First-principles data

Q: What does transition-state theory on r²SCAN+rVV10 give for one CO2 molecule in hydrogenated a-SiC containing 42 atom % H (Si40C44H60 supercell) (at the bottleneck of one simulation cell, in a ring of 9 Si and 9 C, centered 1.19 Å from the nearest atom of the unperturbed glass, shortest contact C–H 1.90 Å) (remark: not checked against measurements; the glass is a bond-switching model; for the intact gas, which may also react with the glass; uncertain by an order of magnitude or more; a real film may be far more permeable)?
A: The base-10 logarithm of the gas permeability of that cell in mol/(m·s·Pa) at 25 °C in the dilute limit is -53.2, the base-10 logarithm of the gas permeability of that cell in mol/(m·s·Pa) at 200 °C in the dilute limit is -39.5 and the base-10 logarithm of the gas permeability of that cell in mol/(m·s·Pa) at 400 °C in the dilute limit is -32.5.